| Compound | Space group | System | Theory | Remark | Electron band mass [m0] |
|---|---|---|---|---|---|
| orthorhombic Si2H6O2S | Cmcm | - | MGGAC | doubtful | 1.09 |
| rhombohedral MgCN2 | R-3m | -3% axial strain in the [0001] direction | rev-vdW-DF2 | - | 0.97 |